amorphous tungsten-tantalum-boron (58 at.% W, 5 at.% Ta and 37 at.% B) by r2SCAN meta-GGA (remark: a learned potential made the glass; this method failed its lab check) → total thermal conductivity κ$_{tot}$ at T = 300 K 4.87 W/(m K), electronic contribution to the thermal conductivity at 300 K 4.34 W/(m K), vibrational thermal conductivity at 300 K 0.53 W/(m K)
melt-quenched amorphous La-doped ZrO$_{2}$ (9 cation % La) by r2SCAN+rVV10 (remark: a learned potential made the glass) → material density 5.63 g cm⁻³
melt-quenched amorphous tungsten-zirconium-nitrogen (62 at.% W, 21 at.% Zr and 17 at.% N) by r2SCAN meta-GGA (remark: a learned potential made the glass; some cells are partly ordered) → material density 14.1 g cm⁻³
melt-quenched amorphous arsenic-antimony-tellurium-selenium (29 at.% As, 22 at.% Sb, 19 at.% Te and 30 at.% Se) by r2SCAN+rVV10 (remark: a learned potential made the glass; this method failed its lab check; its conductivities tend to be low) → Allen–Feldman thermal conductivity κ$_{AF}$ at 300 K 0.146 W/(m K), thermal diffusivity (300 K) 0.112 mm²/s
melt-quenched amorphous germanium-silicon-tellurium-selenium (44 at.% Ge, 23 at.% Si, 20 at.% Te and 13 at.% Se) by r2SCAN+rVV10 (remark: a learned potential made the glass) → harmonic specific heat at 100 K 0.206 J g⁻¹ K⁻¹, harmonic specific heat at 150 K 0.255 J g⁻¹ K⁻¹, harmonic specific heat at 200 K 0.283 J g⁻¹ K⁻¹, harmonic specific heat at 250 K 0.299 J g⁻¹ K⁻¹, harmonic specific heat at 300 K 0.309 J g⁻¹ K⁻¹, harmonic specific heat at 400 K 0.320 J g⁻¹ K⁻¹
melt-quenched amorphous germanium-tellurium (12 at.% Ge and 88 at.% Te) by r2SCAN+rVV10 (remark: a learned potential made the glass) → material density 5.62 g cm⁻³
amorphous Si57H26N17 at 2.243 g/cm³ by r2SCAN+rVV10 (remark: a learned potential made the glass) → harmonic specific heat at 500 K 1.03 J g⁻¹ K⁻¹, harmonic specific heat at 600 K 1.09 J g⁻¹ K⁻¹
amorphous Si53Zn38B9 oxide by r2SCAN+rVV10 (remark: a learned potential made the glass) → clamped-ion relative permittivity 2.56, static dielectric constant 6.18
melt-quenched amorphous Hf$_{15.2}$Zr$_{14}$La$_{9.8}$O$_{36.6}$N$_{24.4}$ by r2SCAN+rVV10 (remark: a learned potential made the glass) → material density 7.29 g cm⁻³
melt-quenched amorphous Sn-Zr-Zn-O (cation ratio Sn:Zr:Zn = 64:30:6) by r2SCAN+rVV10 (remark: a learned potential made the glass) → harmonic specific heat at 500 K 0.473 J g⁻¹ K⁻¹, harmonic specific heat at 600 K 0.489 J g⁻¹ K⁻¹
melt-quenched amorphous ZrO$_{2}$, Be dopant on a Zr site, averaged over sites by HSE06 hybrid DFT (remark: this method missed its lab check; a learned potential made the glass; only 2 of 6 sites gave a value) → unrelaxed charge transition level from E$_{VBM}$, -1 → -2 in the -1 geometry 2.69 eV, E$_{C}$ − E$_{t}$, vertical transition -1 → -2 2.44 eV
melt-quenched amorphous arsenic-antimony-selenium (25 at.% As, 14 at.% Sb and 61 at.% Se) by r2SCAN+rVV10 (remark: a learned potential made the glass; this method failed its lab check; its conductivities tend to be low) → 600 K thermal conductivity by the Allen-Feldman (AF) method 0.152 W/(m K)
melt-quenched amorphous SiC$_{0.695}$ (ρ = 2.449 g/cm³) by r2SCAN meta-GGA (remark: a learned potential made the glass) → static dielectric constant 15.323
amorphous iron-gallium-boron (68 at.% Fe, 5 at.% Ga and 27 at.% B) by r2SCAN meta-GGA (remark: a learned potential made the glass; this method failed its lab check) → vibrational thermal conductivity at 300 K 0.82 W/(m K)
amorphous Al85Si15 oxynitride with 50% N by r2SCAN+rVV10 (remark: a learned potential made the glass; this method failed its lab check; its conductivities tend to be low) → 100 K thermal conductivity by the Allen-Feldman (AF) method 0.555 W/(m K), 150 K thermal conductivity by the Allen-Feldman (AF) method 0.898 W/(m K), 200 K thermal conductivity by the Allen-Feldman (AF) method 1.16 W/(m K), 250 K thermal conductivity by the Allen-Feldman (AF) method 1.35 W/(m K), 400 K thermal conductivity by the Allen-Feldman (AF) method 1.68 W/(m K), 500 K thermal conductivity by the Allen-Feldman (AF) method 1.79 W/(m K)
melt-quenched amorphous (Si$_{0.74}$Te$_{0.26}$)O$_{2}$ by r2SCAN+rVV10 (remark: a learned potential made the glass; this method failed its lab check; its conductivities tend to be low) → 600 K thermal conductivity by the Allen-Feldman (AF) method 0.864 W/(m K)
melt-quenched amorphous Si$_{34.3}$Zr$_{5.6}$O$_{20.4}$N$_{39.6}$ by r2SCAN+rVV10 (remark: a learned potential made the glass) → harmonic specific heat at 100 K 0.174 J g⁻¹ K⁻¹, harmonic specific heat at 150 K 0.307 J g⁻¹ K⁻¹, harmonic specific heat at 200 K 0.428 J g⁻¹ K⁻¹, harmonic specific heat at 250 K 0.532 J g⁻¹ K⁻¹, harmonic specific heat at 300 K 0.619 J g⁻¹ K⁻¹, harmonic specific heat at 400 K 0.749 J g⁻¹ K⁻¹
amorphous Ge36Si27Te37 by r2SCAN with HSE06's shift (remark: a learned potential made the glass) → RI at 1550 nm 4.222
melt-quenched amorphous Si$_{39.4}$Ca$_{2.5}$O$_{11.6}$N$_{46.5}$ by r2SCAN with HSE06's shift (remark: a learned potential made the glass) → calculated band gap energy by the Tauc method 4.657 eV, RI at 633 nm 1.949
melt-quenched amorphous Hf-Al-La-Ti-O (cation ratio Hf:Al:La:Ti = 31:30:20:19) by r2SCAN meta-GGA (remark: a learned potential made the glass) → static dielectric constant 17.271
melt-quenched amorphous (Hf$_{0.67}$Si$_{0.26}$Zr$_{0.07}$)O$_{2}$ by r2SCAN+rVV10 (remark: a learned potential made the glass) → clamped-ion relative permittivity 3.74, static dielectric constant 14.9
melt-quenched amorphous Al$_{2}$MgO$_{4}$, H interstitial, avg. over sites, E$_{F}$ = 0 at the VBM, H$_{2}$ molecule reference by HSE06 hybrid DFT (remark: this method failed its lab check; a learned potential made the glass) → defect formation enthalpy in charge state +1 -3.25 eV, defect formation enthalpy in charge state 0 1.88 eV, defect formation enthalpy in charge state -1 4.36 eV
melt-quenched amorphous ZrSiO$_{4}$ by r2SCAN+rVV10 (remark: a learned potential made the glass) → Cahill-Watson-Pohl minimum thermal conductivity at T = 300 K 1.0 W/(m K), high-temperature minimum thermal conductivity (Cahill model) 1.1 W/(m K), longitudinal acoustic velocity 5.43 km s⁻¹, shear sound velocity 3.05 km s⁻¹
melt-quenched amorphous Ge/Ga-doped SnO$_{2}$ (16 cation % Ge and 5 cation % Ga) by r2SCAN+rVV10 (remark: a learned potential made the glass) → clamped-ion relative permittivity 4.14, static dielectric constant 14.3
amorphous Si42N35H23 at 2.465 g/cm³ by r2SCAN+rVV10 (remark: a learned potential made the glass; this method failed its lab check; its conductivities tend to be low) → Allen–Feldman thermal conductivity κ$_{AF}$ at 300 K 0.900 W/(m K), thermal diffusivity (300 K) 0.468 mm²/s
melt-quenched amorphous Si-Ca-Y-O (cation ratio Si:Ca:Y = 56:32:12) by r2SCAN+rVV10 (remark: a learned potential made the glass; this method failed its lab check; its conductivities tend to be low) → Allen–Feldman thermal conductivity κ$_{AF}$ at 300 K 0.787 W/(m K), thermal diffusivity (300 K) 0.385 mm²/s
amorphous nickel-phosphorus (82 at.% Ni and 18 at.% P) by r2SCAN meta-GGA (remark: a learned potential made the glass; this method failed its lab check) → vibrational thermal conductivity at 300 K 0.92 W/(m K)
amorphous Si55H45 at 2.042 g/cm³ by r2SCAN with HSE06's shift (remark: a learned potential made the glass; this method failed a lab check: refractive index) → RI at 633 nm 3.238
amorphous Zn60In24W16 oxide by r2SCAN+rVV10 (remark: a learned potential made the glass) → Cahill-Watson-Pohl minimum thermal conductivity at T = 300 K 0.84 W/(m K), high-temperature minimum thermal conductivity (Cahill model) 0.93 W/(m K), longitudinal acoustic velocity 4.54 km s⁻¹, shear sound velocity 2.25 km s⁻¹
amorphous Hf50Si29La21 oxide by r2SCAN+rVV10 (remark: a learned potential made the glass; this method failed its lab check; its conductivities tend to be low) → Allen–Feldman thermal conductivity κ$_{AF}$ at 300 K 0.668 W/(m K), thermal diffusivity (300 K) 0.299 mm²/s
melt-quenched amorphous germanium-selenium-sulfur (13 at.% Ge, 56 at.% Se and 31 at.% S) by r2SCAN+rVV10 (remark: a learned potential made the glass; this method failed its lab check; its conductivities tend to be low) → 100 K thermal conductivity by the Allen-Feldman (AF) method 0.115 W/(m K), 150 K thermal conductivity by the Allen-Feldman (AF) method 0.121 W/(m K), 200 K thermal conductivity by the Allen-Feldman (AF) method 0.123 W/(m K), 250 K thermal conductivity by the Allen-Feldman (AF) method 0.124 W/(m K), 400 K thermal conductivity by the Allen-Feldman (AF) method 0.126 W/(m K), 500 K thermal conductivity by the Allen-Feldman (AF) method 0.126 W/(m K)
melt-quenched amorphous germanium-silicon-selenium (48 at.% Ge, 12 at.% Si and 40 at.% Se) by r2SCAN+rVV10 (remark: a learned potential made the glass) → mean Born charge of Ge 1.15 e, mean Born charge of Se -1.96 e, mean Born charge of Si 1.80 e